{"formula": "Ni₃Te₂Se₄", "sg": "C2/m", "xc": "DFT (PBEsol)", "elastic Debye temperature θD [K]": 302.0}